First-principles data

Q: What does r2SCAN+rVV10 give for Ge2NbOF7 (Pc)?
A: The bulk elastic modulus is 24 GPa.

Q: What does r2SCAN+rVV10 give for KNaSb(AsF6)F4 (P1)?
A: The bulk elastic modulus is 19 GPa.

Task: estimate the r2SCAN+rVV10 result for ZnH(OH) (P21).
Answer: bulk elastic modulus 26 GPa

Task: estimate the r²SCAN result for Sc2Ni (Fd-3m).
Answer: bulk elastic modulus 90 GPa